Calculated properties

Q: What does r2SCAN+rVV10 give for Nb3Mn2FeSi3 (space group Amm2, No. 38)?
A: The elastic shear modulus is 112 GPa and the Young's modulus of elasticity is 275 GPa.

Task: estimate the r2SCAN+U result for Co4AsO7 (space group F-43m, No. 216).
Answer: elastic shear modulus 49 GPa and Young's modulus of elasticity 134 GPa